Calculated properties

* Sc4In intermetallic (space group I4/m, #87): r2SCAN meta-GGA L* (CIELAB colour) 79, colour parameter a* 0.00, CIE b* 9, C*ab 9
* barium yttrium selenide (BaYSe2) (space group R-3m, #166): r2SCAN+rVV10 reflection dip wavelength λ_dip 590 nm, reflectance at the dip 3 %
* Tm5Mg24 (space group I-43m): r2SCAN meta-GGA ΔEf -0.04 eV/atom
* potassium americium selenide (KAmSe4) (space group P4/nbm, #125): r2SCAN+rVV10 modulus of the Am atomic spin moment with SO coupling 5.87 μB, spin contribution to the total magnetic moment with SOC 5.89 μB per formula unit
* TiTa3Ir4 (space group P4/mmm): r2SCAN meta-GGA mean atomic volume 15.6 A^3/atom
* Mg5TaPt6 intermetallic (space group Cmmm, #65): r2SCAN meta-GGA density of states at the Fermi level 0.32 per eV per atom
* SrZn2In intermetallic (space group Pmma, #51): r2SCAN meta-GGA worst-axis ρ0λ 14.6 ×10⁻¹⁶ Ω m²
* calcium yttrium selenide (CaY2Se4) (space group Imma, #74): r2SCAN+rVV10 electron band mass 0.43 m_e